Calculated properties

| Compound | Symmetry | System | Theory | Result | experiment |
|---|---|---|---|---|---|
| L12 Pt₃Sn | - | - | r2SCAN | density of states within about 0.2 eV of the Fermi level 0.281 states/eV per atom; mean Fermi velocity 3.243 10⁵ m/s; melting point 1254 K | melting point = 1406 °C, or 1679 K (approximate, congruent, thermal analysis) |
| Sr₄MnFeO₆ | Cc, no. 9 | - | PBE+U | largest spin moment on one atom 4.410 μB | - |
| YRu2P2 | I4/mmm | -1% uniaxial strain along [001] | PET-OMat-S (machine-learned potential) | volume 15.6 Å³ per atom | - |
| V₆Cu₂CO | P4/mmm, no. 123 | - | PBE | lattice constant a 3.925 Å; lattice constant c 7.834 Å; density 6.338 g/cm³; mean distance to the nearest neighbour 2.122 Å; shortest distance from O to its first shell of neighbours 1.959 Å; longest distance from O to its first shell of neighbours 1.963 Å | - |